Calculated properties

Compound & Symmetry & Case & Method & Remark & Result \\
\hline
hydroxylated bixbyite In₂O₃(111) surface with 3.4 bridging OH groups per nm² & - & surface In atom (bonded to 5 O, and to O of the adsorbate; 1.4 Å below the adsorbate-free surface's top heavy atom; one of 2 alike) beside the adsorbed product of the step O-H* + Ti(OiPr)4 → O-Ti(OiPr)3* + iPrOH, θ = 0.56 nm⁻² & PBEsol ΔSCF on r2SCAN+rVV10 geometries & its lab check passed, but had no case like this; the product may have lower forms & core-level In 3d5/2 binding-energy shift (relative to the substrate's own line) 0.16 eV \\
(110) surface of molybdenum with a 2×1 superstructure of oxygen in threefold hollows at half-monolayer coverage & - & C atom (bonded to H and 2 C; one of 5 alike) of intact adsorbed aniline, θ = 0.89 nm⁻² & RPBE ΔSCF on r2SCAN+rVV10 geometries & not checked against measurements & core-level C 1s binding-energy shift (relative to C bonded to H and 2 C in gaseous aniline, a mean over 5 such atoms, after adding the adsorbate-free surface's work function) -0.52 eV \\
α-Al2O3 & R-3c & Y on Al's site next to a vacancy of O, charge +1, spin 1/2, about C1 symmetry, nucleus: Al with 5 O at 1.79 to 1.98 Å, 2.94 Å from the atom with the most spin & DD-PBE0 on HSE06 geometries & - & quadrupole coupling eQVzz/h of ²⁷Al 4.44 MHz; net spin on the atom (in its Voronoi cell) 0.137 electrons \\
single Cr atom adsorbed on clean GaN(101̄0) & - & - & r2SCAN+rVV10 & a lower site may have been missed & distance to the nearest N atom (at the easiest hop's saddle) 1.89 Å; height above the clean surface's outermost atom (at the easiest hop's saddle) 1.69 Å; Bader charge (at the easiest hop's saddle) 0.62 e; magnitude of its Hirshfeld spin moment (at the easiest hop's saddle) 4.26 μB \\
amorphous oxide of In and Zn in the atomic ratio 2:1 & - & O atom (bonded to 2 In and 1 Zn; to 2 In and 2 Zn without the defect; 2.65 Å from the defect) at interstitial H (charge +1; as a hydroxyl; nearest metals Zn at 2.5 Å, In at 2.6 Å, In at 2.7 Å, In at 3.1 Å and Zn at 3.1 Å) & r2SCAN meta-GGA & such values missed their lab check; a learned potential made the glass; includes a lasting rearrangement of the glass & quadrupole coupling C_Q of ¹⁷O 5.97 MHz; field-gradient asymmetry η 0.58 \\
amorphous indium gallium zinc oxide with an atomic ratio of In:Ga:Zn = 2:1:2 & - & Zn atom (bonded to 4 O; 3.27 Å from the defect) at an O vacancy holding two H (charge 0; as two H on metals; the missing O was bonded to 1 In, 1 Ga and 1 Zn; nearest metals Ga at 1.7 Å, Zn at 2.1 Å, In at 2.2 Å, Zn at 3.4 Å and Ga at 3.5 Å) & LAK on r2SCAN geometries & such values missed their lab check; a learned potential made the glass & quadrupole coupling C_Q of ⁶⁷Zn -20.4 MHz \\
amorphous indium gallium zinc oxide with an atomic ratio of In:Ga:Zn = 1:4:1 & - & O atom (bonded to 3 Ga at 1.86 to 1.94 Å), melt-quench model no. 8, without defects & r2SCAN with semicore states & such values missed their lab check; a learned potential made the glass & quadrupole coupling C_Q of ¹⁷O 5.35 MHz \\
scandium(III) nitride & Fm3̄m, no. 225 & (001)[110] shear loading, all other σ_ij = 0 & DFT (PBEsol) & the same calculation in r2SCAN missed its lab check; in r2SCAN an instability sets in before the peak & ideal shear strength (first peak of the true stress) 28.9 GPa \\
ZnInGaO4 & R3m & Nb on Ga's site, ordered model, charge +2, no free-carrier scattering, 1e20 defects/cm³, 300 K, relaxation-time approximation & HSE06 (partly with r2SCAN force constants) + T-matrix and Boltzmann transport & the same calculation in r2SCAN missed its lab check on dopants that give free carriers; the defect's scattering is probably a little low; the real, disordered material conducts heat much less well & phonon mean free path (below which 50% of the heat is carried) 180 nm \\
amorphous SiO2 with 2.1 OSiMe3 and 2.1 OH per nm² & - & N atom (in C5H9N2, which has no bond to the surface; bonded to 3 C; one of 2 alike) of reacted 1,3-dimethylimidazol-2-ylidene (turned into C5H9N2 (with H from the slab, with no bond to the surface)), coverage 0.69 per nm² & PBEsol ΔSCF on r2SCAN+rVV10 geometries & not checked against measurements; one small patch, and a learned potential made the glass; the surface is metastable, as it has a lower form; other products may be lower & core-level N 1s binding-energy shift (relative to N bonded to 3 C in gaseous IMe) 1.18 eV \\
clean (111) surface of aluminum & - & F atom (in F5W; bonded to W, and to Al of the surface; one of 3 alike) of the adsorbed product of the step WF6 → WF5* + F*, θ = 0.91 nm⁻² & PBEsol ΔSCF on r2SCAN+rVV10 geometries & not checked against measurements; the product may have lower forms & core-level F 1s binding-energy shift (relative to F bonded to W in gaseous WF6, after adding the adsorbate-free surface's work function) -3.78 eV \\
bare silicon (001) surface with a 2×1 reconstruction & - & band of the bend of GeH bonded to Ge and two Si (2 modes per cell) at the reacting site after the step SiHCl3(g) → SiCl3* + H* (at the two atoms of one dimer (bare Ge and bare Ge)), 2.4 nm² surface cell & DFT (PBEsol) & the product may have lower forms & harmonic wavenumber (intensity-weighted mean) 533 cm-1 \\
bare (111) slab of bixbyite-phase Y₂O₃ & - & O atom (bonded to H and C, and to Y of the surface) of intact adsorbed HCOOH, θ = 0.52 nm⁻² & PBEsol ΔSCF on r2SCAN+rVV10 geometries & its lab check passed, but had no case like this; at best metastable, as a reacted form is lower & core-level O 1s binding energy (from the vacuum level of the adsorbate-free surface, calibrated to one measured line) 537.44 eV; core-level O 1s binding-energy shift (relative to the substrate's own line) 3.39 eV \\
bare monoclinic ZrO2(-111) & - & O atom (in C12H10Co2O6; bonded to C, and to Zr of the surface; O-C 1.15 Å, O-surface Zr 2.55 Å) of reacted dicobalt hexacarbonyl tert-butylacetylene (rearranged), coverage 0.75 per nm² & r2SCAN ΔSCF on r2SCAN+rVV10 geometries & its lab check passed, but had no case like this; other products may be lower & initial-state part of the O 1s shift (relative to the substrate's own line) 3.45 eV \\
Sb interstitial in a-MoN & - & initially placed in the largest voids and relaxed, averaged over sites & RPBE on r2SCAN geometries & the same calculation in r2SCAN missed its lab check; a learned potential made the glass; some hops end in hardly any well; single hops understate the barrier to diffusion & barrier of the easiest single hop 2.13 eV \\
beta-trisilicon tetranitride & - & Auᵢ, q = +1 & HSE06 hybrid DFT & - & distance from Au to N (the 3 nearest N) 2.36 Å; stretching force constant between Au and N (the 3 nearest N) 2.1 eV/Å² \\